Te at the Cu(111)/β-Si3N4(0001) coincidence interface (one impurity atom per 0.50 nm², near-coincidence match of 9:1 surface cells, in-plane rotation 0°, misfit accommodated by straining Si3N4 -0.3% and -0.3%) was studied in RPBE (remark: the same calculation in r2SCAN missed its lab check; an idealized interface, with no sites tried inside the Si3N4; the conductor would break within itself first; the fracture surfaces are metastable), where its ΔW_sep per solute atom (Rice-Wang), solute on the Cu fracture surface, negative for embrittlement equals -1.67 eV.